First-principles data

| Compound | Symmetry | Method | P-type doping limit above G0W0's valence-band top [eV] | N-type doping limit below G0W0's conduction-band bottom [eV] |
|---|---|---|---|---|
| CaSc$_{2}$O$_{4}$ | Pnma | r2SCAN for the defects, against the other code's G0W0 band edges | 1.12 | 0.37 |
| β-Bi$_{2}$Ti$_{4}$O$_{11}$ | - | r2SCAN for the defects, against the other code's G0W0 band edges | 1.68 | 0.65 |
| Mg$_{3}$WN$_{4}$ | Pmn2$_{1}$ | r2SCAN for the defects, against the other code's G0W0 band edges | 1.41 | 0.14 |
| ZnWO4 | P2/c | r2SCAN for the defects, against the other code's G0W0 band edges | 1.78 | 0.00 |
| Zn3BeO4 | I-42m | r2SCAN for the defects, against the other code's G0W0 band edges | 1.03 | -0.96 |
| Ba$_{2}$HfO$_{4}$ | I4/mmm | r2SCAN for the defects, against the other code's G0W0 band edges | 1.18 | -0.21 |
| Ga(IO3)3 | P63 | r2SCAN for the defects, against the other code's G0W0 band edges | 2.37 | 1.62 |
| GaV$_{3}$O$_{9}$ | C2/c | r2SCAN for the defects, against the other code's G0W0 band edges | 2.50 | 0.56 |
| α-Sr$_{3}$(PO$_{4}$)$_{2}$ | R$\bar{3}$m | r2SCAN for the defects, against the other code's G0W0 band edges | 2.02 | 2.48 |
| ordered Ge$_{0.5}$Si$_{0.5}$S$_{2}$ | I$\bar{4}$ | r2SCAN+rVV10 for the defects, against the other code's G0W0 band edges | 0.71 | 0.32 |
| ScB$_{3}$O$_{6}$ | C2 | r2SCAN for the defects, against the other code's G0W0 band edges | 1.83 | 1.37 |
| Ba$_{2}$Sn$_{3}$O$_{8}$ | C2/m | r2SCAN for the defects, against the other code's G0W0 band edges | 1.52 | -0.48 |